* cubic boron phosphide, substitutional cobalt impurity at the boron site, defect charge +1, spin magnetic moment 1 μ_B: r2SCAN (remark: rough, as its spin state depends on the k-points) distance from Co to P (the 4 nearest P) 2.10 Å, stretching force constant between Co and P (the 4 nearest P) 13.1 eV/Å²